Simulation summary

Q: What does LDA give for GeSeS (space group Pc, #7)?
A: The reciprocal of the direction-averaged inverse hole effective mass is 0.513 m_e.

Q: What does PBEsol give for Ba2Au (space group I4/mcm, #140)?
A: The electronic DOS in a window of about ±0.2 eV centered on the Fermi energy is 1.089 states/eV per atom, the polycrystalline shear modulus in the Voigt-Reuss-Hill approximation is 8.02 GPa, the Young's modulus (Voigt–Reuss–Hill average) is 21.58 GPa, the stiffness matrix element C11 is 45.31 GPa, the stiffness matrix element C12 is 16.89 GPa and the stiffness matrix element C13 is 12.60 GPa.